Computed values

DFT (LDA) gives SnPd2Au (P3m1) (using the AuAg2Sn cell parameters) a DOS within ~0.2 eV of EF of 0.658 states/eV per atom and a ⟨vF⟩ of 4.332 10⁵ m/s.

DFT-PBEsol predicts that LaAuGa6 (P4/mmm) (+2% biaxial strain in the (100) plane, other dimensions held) has a DOS within ~0.2 eV of EF of 0.284 states/eV per atom, an E_strain of 8.423 meV atom⁻¹ and an average in-plane stress (tensile positive) of 3.299 GPa.

DFT-PBEsol predicts that Ta2WVC4 (Amm2) has a DOS within ~0.2 eV of EF of 0.707 states/eV per atom, a G_VRH of 165.4 GPa, a Hill-averaged Young's modulus of 423.0 GPa, a Voigt-Reuss-Hill Poisson ratio ν_VRH of 0.279, a longitudinal sound velocity vl (polycrystalline) of 6.514 km s⁻¹ and an aggregate shear-wave velocity VS of 3.609 km s⁻¹.

optB86b-vdW predicts that InWTi2 (P4/mmm) (under uniaxial strain of +1% in the [110] direction) has a DOS within ~0.2 eV of EF of 0.671 states/eV per atom, a ⟨vF⟩ of 3.290 10⁵ m/s, an E_strain of 0.990 meV atom⁻¹ and a uniaxial tensile stress (negative in compression) of 1.939 GPa.

DFT-PBEsol predicts that ScCu5S (P4/mmm) (on the lattice of ScPd5S) has a DOS within ~0.2 eV of EF of 0.509 states/eV per atom.

AM05 gives AlGa2Rh3 (P4/mmm) a DOS within ~0.2 eV of EF of 0.385 states/eV per atom.

DFT-PBEsol predicts that AuNi4Yb (F-43m) (remark: doubtful) has a DOS within ~0.2 eV of EF of 2.837 states/eV per atom.

DFT-HSE06 gives Al4CuNiIr2 (Cmmm) a DOS within ~0.2 eV of EF of 0.218 states/eV per atom, a G_VRH of 88.50 GPa, a Hill-averaged Young's modulus of 229.5 GPa, a Voigt-Reuss-Hill Poisson ratio ν_VRH of 0.297, a longitudinal sound velocity vl (polycrystalline) of 5.568 km s⁻¹ and an aggregate shear-wave velocity VS of 2.994 km s⁻¹.

DFT-PBEsol gives MnFe3Ni2Ge2 (Fmmm) a DOS within ~0.2 eV of EF of 0.512 states/eV per atom, a degree of spin polarisation around EF of -25.49 % and a maximum local spin moment of 2.624 μB.

DFT-r2SCAN predicts that MoTiSe4 (P-6m2) has a DOS within ~0.2 eV of EF of 0.237 states/eV per atom.

DFT (LDA) gives RhTiSc (P-62m) a DOS within ~0.2 eV of EF of 1.246 states/eV per atom.

WC gives Mo5Lu (P4/mmm) (under uniaxial strain of -0.5% in the [100] direction) a DOS within ~0.2 eV of EF of 0.765 states/eV per atom.